selenium monosulfide(001) surface [P4/mmm, No. 123], thickness t = 8.2 Å by DFT (r2SCAN) => density of states within about 0.2 eV of the Fermi level 0.527 states/eV per atom
PbSnSTe [R3m], (11-20) surface, 4.4 Å film by hybrid DFT (HSE06) => computed smallest direct gap 1.941 eV
Hf2S2TeSe [P-1] by DFT (LDA) (remark: doubtful: it includes the strain energy of another functional's geometry) => energy of mixing from HfSSe and HfSTe in the C2/m structure 5.058 meV/atom
Ga3Al2Sb5 [R3m], (11-20) surface, 8.8 Å film by DFT (PBE) => mean distance to the nearest neighbour 2.679 Å, distance between the film's outermost nuclei 7.204 Å, shortest distance between two atoms 2.666 Å
LiFe6Ge4(0001) surface [R-3m, No. 166], thickness t = 19.1 Å by DFT (PBEsol) => density of states within about 0.2 eV of the Fermi level 0.814 states/eV per atom, largest spin moment on one atom 2.005 μB
RhCo2(010) surface [Immm, No. 71], thickness t = 9.0 Å by MACE-MPA-0 (machine-learned potential) => surface energy 2.37 J/m2
WMoSi4(110) surface [P4/mmm, No. 123], thickness t = 6.8 Å by DFT (PBEsol) => computed band gap 0.00 eV
MgAgAs-type ScAuSn by DFT (PBE) => formation energy -0.77 eV/atom
Ti2ZrCN2 [I4/mmm], (110) surface, 8.8 Å film by DFT (PBEsol) => computed band gap 0.00 eV
AlB2N3(100) surface [Imm2, No. 44], thickness t = 8.2 Å by HSEsol => ionization energy 6.63 eV
HfSnS4 [Imma], (110) surface, 10.3 Å film by DFT (PBEsol) => electron affinity 5.09 eV
HZO(100) surface [Pmmn, No. 59], thickness t = 3.5 Å by DFT (PBE) => computed smallest direct gap 3.739 eV
NbMoB4(11-20) surface [P6/mmm, No. 191], thickness t = 7.7 Å by DFT (PBEsol) => mean distance to the nearest neighbour 1.956 Å, distance between the film's outermost nuclei 6.177 Å, shortest distance between two atoms 1.718 Å
L12 Fe3Ga [Pm-3m], (111) surface, 4.2 Å film by DFT (r2SCAN) => work function 4.77 eV
Ta2Nb3CN4 [I4/mmm] by DFT (PBE) (remark: doubtful: it includes the strain energy of another functional's geometry) => formation energy -1.03 eV/atom
rock-salt HfC [Fm-3m] by RPBE => density of states within about 0.4 eV of the Fermi level 0.137 states/eV per atom
Pt2GeSi(010) surface [Pmc21, No. 26], thickness t = 18.3 Å by DFT (PBE) => work function 4.61 eV
tungsten disulfide, free-standing 2D crystal by DFT (PBE) => ionization energy 5.57 eV
Sc3AlN4 [C2/m, No. 12] by HSEsol => computed smallest direct gap 2.386 eV
alpha-Ta2C [P-3m1], (10-10) surface, 13.4 Å film by SCAN (remark: doubtful: it includes the strain energy of another functional's geometry) => surface energy 3.83 J/m2
Hg5S2Se2Te [Imm2, No. 44] by PET-OMat-S (machine-learned potential) => lowest optical phonon at the zone centre (negative if imaginary) 13.33 cm⁻¹
YScTa2O8 [P2] by SevenNet-0 (machine-learned potential) => shear modulus (Hill average) 53.85 GPa, Young's modulus (Hill average) 143.7 GPa, Poisson's ratio (Hill average) 0.334, longitudinal speed of sound in a polycrystal 5.621 km/s, transverse speed of sound in a polycrystal 2.805 km/s, elastic Debye temperature 402.5 K
Sr-122(101) surface [I4/mmm, No. 139], thickness t = 11.3 Å by MACE-MPA-0 (machine-learned potential) => surface energy 1.01 J/m2
FeCoB2 [Amm2, No. 38] by SevenNet-0 (machine-learned potential) => bulk modulus 276 GPa